compound, symmetry, method, reflectance (450 nm) [%], reflectance (550 nm) [%], reflectance (633 nm) [%], reflectance (650 nm) [%]
MgLa₃C₄, C2/m, r2SCAN, 41, 43, 43, 43
Al₄Cu₃Ni, P4/mmm, r2SCAN, 67, 69, 67, 67
Sr2Ag5Zn12, R-3m, r2SCAN, 68, 72, 77, 78
ScNi5B2, Immm, r2SCAN, 57, 61, 65, 65
Al₃Pd₄MgSr₂, P-4m2, r2SCAN, 61, 74, 72, 74
Ga₂PdMg₆, P-62m, r2SCAN, 75, 77, 80, 80
GaCuIr, P-6m2, r2SCAN, 44, 51, 55, 56
Zr3Ag4Zn2, Cccm, r2SCAN, 64, 67, 67, 67
In₂Ni₂Sc, P4/nmm, r2SCAN, 51, 55, 56, 55
Ga₂Cu₄Y₃, C2/m, r2SCAN, 34, 60, 66, 67
In₂Au₈Mg, Immm, r2SCAN, 62, 72, 79, 80
CaLa3Zn2, Pmc21, r2SCAN, 61, 64, 64, 63